First-principles data

PBEsol+DMFT at 600 K with a fixed double counting run on Zr2TiC3 (P-3m1) finished: magnetic ions' share of the states at the poorer edge of the gap by DMFT, taken as 0 if there is no gap or a wide band sets it = 0.00 %
r2SCAN+DMFT at 600 K with a fixed double counting run on W3MnRh4 (Pmm2), double counting: fixed, bands: r2scan, kelvin: 600 finished: magnetic ions' share of the states at the poorer edge of the gap by DMFT, taken as 0 if there is no gap or a wide band sets it = 0.00 %
PBEsol+DMFT at 600 K with a fixed double counting run on Hf4Mo3Mn5 (P-6m2), double counting: fixed, kelvin: 600 finished: magnetic ions' share of the states at the poorer edge of the gap by DMFT, taken as 0 if there is no gap or a wide band sets it = 0.00 %
PBEsol+DMFT at 600 K with a fixed double counting run on Zr4Fe4Ge7 (I4/mmm), double counting: fixed, kelvin: 600 finished: magnetic ions' share of the states at the poorer edge of the gap by DMFT, taken as 0 if there is no gap or a wide band sets it = 0.00 %